Task: estimate the r2SCAN meta-GGA result for AlRhSe3 (No. 62).
Answer: electric field gradient Vzz at Al 0.55 ×10²¹ V/m², EFG asymmetry parameter η at the Al site 0.65, magnitude of the Al quadrupole coupling constant 1.95 MHz, highest ν_NQR(Al) 0.547 MHz, electric field gradient Vzz at Rh 2.24 ×10²¹ V/m² and EFG asymmetry parameter η at the Rh site 0.21

Q: What does r2SCAN meta-GGA give for EuNi2Ge2 (No. 139) (remark: metallic, and in good metals electrons carry most of the heat)?
A: The B/G is 2.16, the speed of sound (longitudinal) is 4.34 km s⁻¹, the transverse speed of sound is 2.32 km s⁻¹, the average elastic wave velocity vm is 2.59 km s⁻¹, the θD is 301 K and the minimum lattice thermal conductivity is 0.76 W/(m K).

Q: What does r2SCAN meta-GGA give for NaGeO(PO4) (No. 15)?
A: The r2SCAN Eg w/o SOC is 4.43 eV.

Task: estimate the r2SCAN meta-GGA result for MgPt2P (No. 62).
Answer: electron occupation of the 5d subshell per platinum atom 9.0, DOS-weighted average of E − EF over occupied Pt 5d states -3.87 eV, electron occupation of the 3p subshell per phosphorus atom 3.8 and DOS-weighted average of E − EF over occupied P 3p states -5.50 eV